{"compound": "Ag7Au2", "space_group": "P-62m", "method": "r2SCAN", "plasma frequency [eV]": 7.59, "square root of the mean-square Fermi velocity [×10⁵ m/s]": 11.9, "resistivity–mean free path product (ρλ) [×10⁻¹⁶ Ω m²]": 10.8, "minimum unscreened plasma frequency [eV]": 7.50, "maximum Drude plasma frequency [eV]": 7.79, "resistivity scaling figure of merit ρλ for the best axis [×10⁻¹⁶ Ω m²]": 9.52}
{"compound": "Co10GaB3", "space_group": "Fm-3m", "method": "r2SCAN", "plasma frequency [eV]": 2.41, "square root of the mean-square Fermi velocity [×10⁵ m/s]": 1.54, "resistivity–mean free path product (ρλ) [×10⁻¹⁶ Ω m²]": 18.8, "charge-current spin polarization Pj [%]": 63}
{"compound": "Mg8PdBi2", "space_group": "C2/m", "method": "r2SCAN", "plasma frequency [eV]": 3.70, "square root of the mean-square Fermi velocity [×10⁵ m/s]": 7.12, "resistivity–mean free path product (ρλ) [×10⁻¹⁶ Ω m²]": 26.9, "minimum unscreened plasma frequency [eV]": 2.51, "maximum Drude plasma frequency [eV]": 4.21, "resistivity scaling figure of merit ρλ for the best axis [×10⁻¹⁶ Ω m²]": 20.9}
{"compound": "Pd7AgAu4", "space_group": "P-1", "method": "r2SCAN", "plasma frequency [eV]": 4.00, "square root of the mean-square Fermi velocity [×10⁵ m/s]": 3.31, "resistivity–mean free path product (ρλ) [×10⁻¹⁶ Ω m²]": 13.5, "minimum unscreened plasma frequency [eV]": 3.47, "maximum Drude plasma frequency [eV]": 4.53, "resistivity scaling figure of merit ρλ for the best axis [×10⁻¹⁶ Ω m²]": 11.6}
{"compound": "Ti5Sb", "space_group": "P-62m", "method": "r2SCAN", "plasma frequency [eV]": 2.60, "square root of the mean-square Fermi velocity [×10⁵ m/s]": 2.11, "resistivity–mean free path product (ρλ) [×10⁻¹⁶ Ω m²]": 17.6, "minimum unscreened plasma frequency [eV]": 2.23, "maximum Drude plasma frequency [eV]": 3.22, "resistivity scaling figure of merit ρλ for the best axis [×10⁻¹⁶ Ω m²]": 11.1}
{"compound": "Zr5Mn4Ni", "space_group": "P4/mmm", "method": "r2SCAN", "plasma frequency [eV]": 3.22, "square root of the mean-square Fermi velocity [×10⁵ m/s]": 3.19, "resistivity–mean free path product (ρλ) [×10⁻¹⁶ Ω m²]": 16.6, "minimum unscreened plasma frequency [eV]": 1.72, "maximum Drude plasma frequency [eV]": 3.76, "resistivity scaling figure of merit ρλ for the best axis [×10⁻¹⁶ Ω m²]": 12.3}
{"compound": "ordered Ba0.8Sr0.2Ag", "space_group": "P4/mmm", "method": "r2SCAN", "plasma frequency [eV]": 4.07, "square root of the mean-square Fermi velocity [×10⁵ m/s]": 4.81, "resistivity–mean free path product (ρλ) [×10⁻¹⁶ Ω m²]": 15.6, "minimum unscreened plasma frequency [eV]": 4.02, "maximum Drude plasma frequency [eV]": 4.09, "resistivity scaling figure of merit ρλ for the best axis [×10⁻¹⁶ Ω m²]": 14.6}
{"compound": "Sc3Fe4Ge4", "space_group": "Immm", "method": "r2SCAN", "plasma frequency [eV]": 1.81, "square root of the mean-square Fermi velocity [×10⁵ m/s]": 1.70, "resistivity–mean free path product (ρλ) [×10⁻¹⁶ Ω m²]": 27.3, "minimum unscreened plasma frequency [eV]": 1.53, "maximum Drude plasma frequency [eV]": 2.16, "resistivity scaling figure of merit ρλ for the best axis [×10⁻¹⁶ Ω m²]": 20.2}
{"compound": "Sc2Fe5ZnB2", "space_group": "P4/mbm", "method": "r2SCAN", "plasma frequency [eV]": 3.34, "square root of the mean-square Fermi velocity [×10⁵ m/s]": 3.25, "resistivity–mean free path product (ρλ) [×10⁻¹⁶ Ω m²]": 16.9, "minimum unscreened plasma frequency [eV]": 2.35, "maximum Drude plasma frequency [eV]": 4.73, "resistivity scaling figure of merit ρλ for the best axis [×10⁻¹⁶ Ω m²]": 9.21}
{"compound": "Sr4AlBi4", "space_group": "P42/nmc", "method": "r2SCAN+rVV10", "plasma frequency [eV]": 1.72, "square root of the mean-square Fermi velocity [×10⁵ m/s]": 2.85, "resistivity–mean free path product (ρλ) [×10⁻¹⁶ Ω m²]": 52.1, "minimum unscreened plasma frequency [eV]": 1.66, "maximum Drude plasma frequency [eV]": 1.75, "resistivity scaling figure of merit ρλ for the best axis [×10⁻¹⁶ Ω m²]": 50.5}
{"compound": "LaY2Pt9", "space_group": "R-3m", "method": "r2SCAN", "plasma frequency [eV]": 3.08, "square root of the mean-square Fermi velocity [×10⁵ m/s]": 2.87, "resistivity–mean free path product (ρλ) [×10⁻¹⁶ Ω m²]": 16.5, "minimum unscreened plasma frequency [eV]": 2.56, "maximum Drude plasma frequency [eV]": 3.32, "resistivity scaling figure of merit ρλ for the best axis [×10⁻¹⁶ Ω m²]": 14.6}
{"compound": "Ti4SiN2S", "space_group": "P-6m2", "method": "r2SCAN", "plasma frequency [eV]": 4.42, "square root of the mean-square Fermi velocity [×10⁵ m/s]": 4.02, "resistivity–mean free path product (ρλ) [×10⁻¹⁶ Ω m²]": 11.6, "minimum unscreened plasma frequency [eV]": 2.56, "maximum Drude plasma frequency [eV]": 5.11, "resistivity scaling figure of merit ρλ for the best axis [×10⁻¹⁶ Ω m²]": 8.78}
{"compound": "Sr2CuZn4Ga3", "space_group": "P-4m2", "method": "r2SCAN", "plasma frequency [eV]": 4.94, "square root of the mean-square Fermi velocity [×10⁵ m/s]": 6.78, "resistivity–mean free path product (ρλ) [×10⁻¹⁶ Ω m²]": 15.2, "minimum unscreened plasma frequency [eV]": 4.16, "maximum Drude plasma frequency [eV]": 5.28, "resistivity scaling figure of merit ρλ for the best axis [×10⁻¹⁶ Ω m²]": 13.2}
{"compound": "Sr4LaMg5", "space_group": "P4/mmm", "method": "r2SCAN", "plasma frequency [eV]": 3.19, "square root of the mean-square Fermi velocity [×10⁵ m/s]": 3.94, "resistivity–mean free path product (ρλ) [×10⁻¹⁶ Ω m²]": 21.4, "minimum unscreened plasma frequency [eV]": 2.47, "maximum Drude plasma frequency [eV]": 3.50, "resistivity scaling figure of merit ρλ for the best axis [×10⁻¹⁶ Ω m²]": 18.8}
{"compound": "La3Ga2Si3", "space_group": "Cmcm", "method": "r2SCAN", "plasma frequency [eV]": 2.22, "square root of the mean-square Fermi velocity [×10⁵ m/s]": 3.16, "resistivity–mean free path product (ρλ) [×10⁻¹⁶ Ω m²]": 34.9, "minimum unscreened plasma frequency [eV]": 1.90, "maximum Drude plasma frequency [eV]": 2.48, "resistivity scaling figure of merit ρλ for the best axis [×10⁻¹⁶ Ω m²]": 28.5}
{"compound": "Ti4Co3Zn", "space_group": "Pmmm", "method": "r2SCAN", "plasma frequency [eV]": 2.85, "square root of the mean-square Fermi velocity [×10⁵ m/s]": 2.63, "resistivity–mean free path product (ρλ) [×10⁻¹⁶ Ω m²]": 17.8, "minimum unscreened plasma frequency [eV]": 2.52, "maximum Drude plasma frequency [eV]": 3.29, "resistivity scaling figure of merit ρλ for the best axis [×10⁻¹⁶ Ω m²]": 13.3}
{"compound": "La2BiAs", "space_group": "P63/mmc", "method": "r2SCAN+rVV10", "plasma frequency [eV]": 1.26, "square root of the mean-square Fermi velocity [×10⁵ m/s]": 4.09, "resistivity–mean free path product (ρλ) [×10⁻¹⁶ Ω m²]": 130, "minimum unscreened plasma frequency [eV]": 1.06, "maximum Drude plasma frequency [eV]": 1.35, "resistivity scaling figure of merit ρλ for the best axis [×10⁻¹⁶ Ω m²]": 116}
{"compound": "Ba2Sr3Zn2", "space_group": "Cmmm", "method": "r2SCAN", "plasma frequency [eV]": 2.89, "square root of the mean-square Fermi velocity [×10⁵ m/s]": 3.64, "resistivity–mean free path product (ρλ) [×10⁻¹⁶ Ω m²]": 23.1, "minimum unscreened plasma frequency [eV]": 2.07, "maximum Drude plasma frequency [eV]": 3.30, "resistivity scaling figure of merit ρλ for the best axis [×10⁻¹⁶ Ω m²]": 18.8}
{"compound": "La4Ir2Pd", "space_group": "C2/m", "method": "r2SCAN", "plasma frequency [eV]": 3.40, "square root of the mean-square Fermi velocity [×10⁵ m/s]": 4.02, "resistivity–mean free path product (ρλ) [×10⁻¹⁶ Ω m²]": 17.8, "minimum unscreened plasma frequency [eV]": 3.10, "maximum Drude plasma frequency [eV]": 3.78, "resistivity scaling figure of merit ρλ for the best axis [×10⁻¹⁶ Ω m²]": 14.3}
{"compound": "Mn2Ni4Zn2C", "space_group": "I4/mmm", "method": "r2SCAN", "plasma frequency [eV]": 2.21, "square root of the mean-square Fermi velocity [×10⁵ m/s]": 3.28, "resistivity–mean free path product (ρλ) [×10⁻¹⁶ Ω m²]": 35.8, "minimum unscreened plasma frequency [eV]": 2.20, "maximum Drude plasma frequency [eV]": 2.21, "resistivity scaling figure of merit ρλ for the best axis [×10⁻¹⁶ Ω m²]": 34.8}
{"compound": "Sc2RhGe", "space_group": "P21/m", "method": "r2SCAN", "plasma frequency [eV]": 3.51, "square root of the mean-square Fermi velocity [×10⁵ m/s]": 4.73, "resistivity–mean free path product (ρλ) [×10⁻¹⁶ Ω m²]": 20.6, "minimum unscreened plasma frequency [eV]": 1.84, "maximum Drude plasma frequency [eV]": 5.25, "resistivity scaling figure of merit ρλ for the best axis [×10⁻¹⁶ Ω m²]": 10.3}
{"compound": "MgAg14Au", "space_group": "Amm2", "method": "r2SCAN", "plasma frequency [eV]": 7.33, "square root of the mean-square Fermi velocity [×10⁵ m/s]": 11.7, "resistivity–mean free path product (ρλ) [×10⁻¹⁶ Ω m²]": 11.4, "minimum unscreened plasma frequency [eV]": 6.73, "maximum Drude plasma frequency [eV]": 7.68, "resistivity scaling figure of merit ρλ for the best axis [×10⁻¹⁶ Ω m²]": 10.5}
{"compound": "VMn4Ru", "space_group": "C2", "method": "r2SCAN", "plasma frequency [eV]": 1.80, "square root of the mean-square Fermi velocity [×10⁵ m/s]": 1.33, "resistivity–mean free path product (ρλ) [×10⁻¹⁶ Ω m²]": 21.7, "minimum unscreened plasma frequency [eV]": 1.63, "maximum Drude plasma frequency [eV]": 2.03, "resistivity scaling figure of merit ρλ for the best axis [×10⁻¹⁶ Ω m²]": 18.6}
{"compound": "ordered MgTa0.25Nb0.75N2", "space_group": "R-3m", "method": "r2SCAN", "plasma frequency [eV]": 4.81, "square root of the mean-square Fermi velocity [×10⁵ m/s]": 5.60, "resistivity–mean free path product (ρλ) [×10⁻¹⁶ Ω m²]": 12.7, "minimum unscreened plasma frequency [eV]": 2.50, "maximum Drude plasma frequency [eV]": 5.62, "resistivity scaling figure of merit ρλ for the best axis [×10⁻¹⁶ Ω m²]": 9.38}